Simulation summary

Calculations on a (110)-oriented cubic BiLiPd2 surface in Fm-3m, #225 (slab thickness = 6.8 Å) with DFT-PBEsol yield a surface formation energy of 0.78 J m⁻².

Calculations on a (010)-oriented monoclinic NiPdSi2 surface in P21/m, #11 (slab thickness = 6.8 Å) with DFT (r2SCAN) (remark: doubtful: it includes the strain energy of another functional's geometry) yield a surface formation energy of 1.65 J m⁻².

With DFT-PBEsol, we obtain for a (001)-oriented MnP-type zirconium monotelluride surface in Pnma, #62 (slab thickness = 7.0 Å) (remark: doubtful: it includes the strain energy of another functional's geometry) a surface formation energy of 0.86 J m⁻².

Calculations on a (110)-oriented bcc tantalum surface (slab thickness = 7.0 Å) with PET-OMat-S (machine-learned potential) yield a surface formation energy of 2.27 J m⁻². Measurements on Ta (Im-3m) find a mean surface energy of 2.5 J/m² (at the melting point).

Calculations on a (010)-oriented orthorhombic ScKBr4 surface in Cmmm, #65 (slab thickness = 10.6 Å) with DFT-PBEsol yield a surface formation energy of 0.06 J m⁻².

With PET-OMAD-S (machine-learned potential), we obtain for a (11-20)-oriented CuPt-ordered Al0.5Ga0.5As surface in R3m, #160 (slab thickness = 4.0 Å) a surface formation energy of 0.62 J m⁻².

Calculations on the (0001) surface of akimotoite (MgSiO3) in R-3 (9.1 Å film) with SevenNet-l3i5 (machine-learned potential) yield a surface formation energy of 0.99 J m⁻².

Calculations on the (110) surface of ScGaAlN3 in I4mm (4.3 Å film) with DFT (LDA) (remark: doubtful: it includes the strain energy of another functional's geometry) yield a surface formation energy of 1.26 J m⁻².